Simulation summary

Formula & Space group & System & Functional & Work function φ [eV] \\
\hline
Ti3Zn2N & P4132 & (211) surface & r2SCAN+rVV10 & 3.66 \\
Hf2TcPt & Fm-3m & (110) surface & r2SCAN & 4.37 \\
Sc5S7 & C2/m, No. 12 & (101) facet & r2SCAN+rVV10 & 4.43 \\
WMo & Cmmm, No. 65 & (112) facet & r2SCAN & 4.36 \\
thorium digermanide & Cmcm, No. 63 & (001) facet & r2SCAN & 3.71 \\
Ca3Pt2P3 & Cmcm & (010) surface & r2SCAN & 3.31 \\
LaIn5 & Immm, No. 71 & (103) facet & r2SCAN & 3.83 \\
Ti2Ni2Ga & P4_2/mnm, No. 136 & (310) facet, ISPIN = 1 & r2SCAN & 4.27 \\
Y4CdS2 & Cmcm, No. 63 & (023) facet & r2SCAN+rVV10 & 3.12 \\
HoTiGe & P4/nmm, No. 129 & (001) facet & r2SCAN & 2.89 \\
Pd4AlSi & Pnma & (210) surface & r2SCAN & 4.75 \\
L12 ScIr3 & Pm-3m & (111) surface & r2SCAN+rVV10 & 4.59 \\